Computed values

formula & symmetry & case & theory & remark & result & measured \\
\hline
inverse Heusler Mn2CoGa & - & Cd_Mn defect (next to 4 Co and 4 Mn), 1 in 16 & r²SCAN & doubtful & substitution energy E_sub 1.18 eV & - \\
orthorhombic TaCo2B4 & #71 & - & LDA & doubtful: it includes the strain energy of another functional's geometry & formation energy -0.60 eV/atom & - \\
NbPt6Ni2 & - & (100)-oriented slab, about 11 Å thick (on the ordered crystal's own axes), with Pd for the outermost Pt & r²SCAN & - & near-Fermi-level density of states (DOS, window half-width ≈ 0.2 eV) 0.902 states/eV per atom & - \\
orthorhombic Ca2AuN & #63 & (110) slab, 10.3 Å film & HSE06+D3(BJ) & - & E_vac − E_VBM 2.67 eV & - \\
tetragonal In3S4 & #141 & Ga_In defect (6-fold site), 1 in 12 & PBEsol+D3(BJ) & doubtful: it includes the strain energy of another functional's geometry & substitution energy E_sub -0.04 eV & - \\
monoclinic RbAuSeS2 & #15 & (001) slab, 13.7 Å film & LDA & - & theoretical band gap E_g 1.67 eV & - \\
monoclinic LaCrOSe2 & #12 & (010) slab, 3.9 Å film & PBEsol+DMFT & - & maximum dynamically screened moment of a d shell in the paramagnetic state 3.772 Bohr magnetons; largest instantaneous d-shell moment m_inst 3.879 Bohr magnetons & - \\
SrMgAg2Ga2 & - & (10-10)-oriented slab, about 12 Å thick, with Zn for the outermost Ag & r²SCAN & doubtful & near-Fermi-level density of states (DOS, window half-width ≈ 0.2 eV) 0.306 states/eV per atom & - \\
orthorhombic AgAsS & #62 & - & HSE & - & theoretical E_g^dir 0.707 eV & - \\
monoclinic PbCdSn2S4 & #6 & - & PBEsol0 & doubtful: the k-points may have missed a band edge, or a crossing of bands & theoretical width of the largest electronic gap close to E_F 1.097 eV; theoretical ε(lowest unoccupied) − ε(highest occupied) 1.097 eV & - \\
trigonal SrSnTeO6 & #149 & In_Sn defect, 1 in 6 & r²SCAN & - & cell parameter a 5.336 Å; lattice constant c 5.354 Å; doped-site bond distance d_avg, averaged over the 6 nearest neighbours 2.144 Å; relative change in volume per atom 0.417 % & - \\
stibnite Sb2S3 & Pnma & B substituting for Sb (3-fold site), 1 in 24 & DD-RSH-CAM & - & theoretical width of the largest electronic gap close to E_F 1.836 eV; theoretical ε(lowest unoccupied) − ε(highest occupied) 1.836 eV & undoped Sb2S3 (Pnma): band gap 1.78 eV (direct) \\
tetragonal ScPd5Al4 & #123 & W_Sc defect, 1 in 4 & OFR2 & - & near-Fermi-level density of states (DOS, window half-width ≈ 0.4 eV) 0.479 states/eV per atom & - \\
monoclinic NiAu2 & #12 & - & GGA-PBEsol & - & theoretical band gap E_g 0.00 eV & - \\
tetragonal Ag9Zn2Ga & #123 & In_Zn defect, 1 in 4 & r²SCAN & - & near-Fermi-level density of states (DOS, window half-width ≈ 0.4 eV) 0.287 states/eV per atom & - \\
monoclinic Cd3S2Se & #9 & (010) slab, 10.9 Å film & r²SCAN & - & E_vac − E_VBM 6.10 eV & - \\
tetragonal Sr2Pd4AuGa3 & #115 & neutral v_Pd defect (site 1 of 3), 30-atom cell, from the pure elements & GGA-PBEsol & - & formation energy 1.44 eV & - \\
YSc2InN4 & P2/m & - & r2SCAN+rVV10 & - & electron effective mass m* 0.33 m₀ & - \\
hexagonal AgAuAl2O4 & #187 & neutral Ag_Al defect, 32-atom cell, from the pure elements & HSE & doubtful: it includes the strain energy of another functional's geometry & formation energy 10.20 eV & - \\
monoclinic PbCd3SnTe5 & #8 & - & r²SCAN & - & near-Fermi-level density of states (DOS, window half-width ≈ 0.4 eV) 0.162 states/eV per atom & - \\
β-Si3N4 & - & Au_Si defect, 1 in 18 & r2SCAN+rVV10 & - & theoretical width of the largest electronic gap close to E_F 3.214 eV; theoretical ε(lowest unoccupied) − ε(highest occupied) 0.431 eV & undoped Si3N4 (amorphous): band gap 5.0 eV (approximate value) \\
Ta3Mo2 & P4/mmm & - & r2SCAN+D3(BJ) & - & near-Fermi-level density of states (DOS, window half-width ≈ 0.4 eV) 0.860 states/eV per atom & - \\
Co3PtNi2Cu2Al8 & I4mm & - & GGA-PBEsol & - & near-Fermi-level density of states (DOS, window half-width ≈ 0.4 eV) 0.381 states/eV per atom; spin polarization near the Fermi level 7.67 %; max. atomic spin moment m_s 0.607 Bohr magnetons; energy of mixing ΔE_mix (reference states: Co2NiCuAl4 and Pt2NiCuAl4, both in space group P4mm) 1.502 meV per atom & - \\
monoclinic In2Al3N5 & #5 & (100) slab, 3.6 Å film & HISS & - & E_vac − E_VBM 5.26 eV & - \\
monoclinic Ru5Pt3 & #12 & - & r²SCAN & - & near-Fermi-level density of states (DOS, window half-width ≈ 0.4 eV) 1.107 states/eV per atom & - \\
orthorhombic Mo2Pd10CuAg3 & #38 & - & MACE-MPA-0 (machine-learned potential) & - & polycrystalline shear wave velocity 2.388 km s⁻¹; Debye characteristic temperature from elastic data 318.9 K & - \\
tetragonal PtAu2Zn & #123 & In_Au defect, 1 in 16 & HISS & - & near-Fermi-level density of states (DOS, window half-width ≈ 0.4 eV) 0.161 states/eV per atom & - \\
Mg15Si & P-6m2 & - & GGA-PBEsol & - & near-Fermi-level density of states (DOS, window half-width ≈ 0.4 eV) 0.404 states/eV per atom & - \\
rhombohedral MgCd3STe3 & #160 & (11-20) slab, 6.7 Å film & r²SCAN & - & E_vac − E_VBM 5.74 eV & - \\
CsReCl6 & - & (11-20)-oriented slab, about 14 Å thick (on the ordered crystal's own axes), with F for the outermost Cl & GGA-PBEsol & - & max. atomic spin moment m_s 1.317 Bohr magnetons & - \\
trigonal Hf3NbAl2C2 & #156 & - & r²SCAN & - & cell parameter a 3.216 Å; lattice constant c 14.27 Å & - \\
rhombohedral Pt3Cu & #166 & (10-10) slab, 6.3 Å film & N12 & - & near-Fermi-level density of states (DOS, window half-width ≈ 0.2 eV) 1.360 states/eV per atom & - \\